Task: estimate the LAK on r²SCAN geometries result for an In atom (neighbours O at 2.08, 2.13 and 2.26 Å; H at 1.69 Å; nearest metal Ga at 3.37 Å; 1.69 Å from the defect) at an O vacancy holding one H (charge -1; as H on metal; the missing O was bonded to 2 In and 1 Zn; nearest metals Zn at 1.7 Å, In at 1.7 Å, In at 2.3 Å, Zn at 3.2 Å and In at 3.3 Å) in low-density amorphous InGaZnO4 (5.53 g/cm³) (remark: such values missed their lab check, which had only other elements; a learned potential made the glass; metals trap two of the electrons, and in HSE06 such forms are almost never as stable as charge +1).
Answer: ¹¹⁵In NMR quadrupolar coupling parameter C_Q -584 MHz and asymmetry ηQ of the quadrupole coupling tensor 0.55